Formula; Symmetry; Method; Elastic Debye temperature θ_D [K]
TiMo6; Fmmm, no. 69; DFT-PBEsol; 442.6
V2Al; I4/mmm; hybrid DFT (HSE06); 618.7